Simulation summary

Formula; Case; Theory; Remark; Core-level Hf 4f7/2 binding-energy shift (relative to the substrate's own line) [eV]; Initial-state part of the Hf 4f7/2 shift (relative to the substrate's own line) [eV]; Final-state (screening) part of the Hf 4f7/2 shift (relative to the substrate's own line) [eV]
clean monoclinic HfO2(-111) slab; "surface Hf atom (bonded to 6 O, and to O of the adsorbate; 1.3 Å below the adsorbate-free surface's top heavy atom; one of 2 alike) beside intact adsorbed Si(OEt)4, 0.76 nm⁻² coverage"; r2SCAN ΔSCF on r2SCAN+rVV10 geometries; "its lab check passed, but had no case like this; less sure for a transition metal in a compound"; 0.21; 0.14; 0.07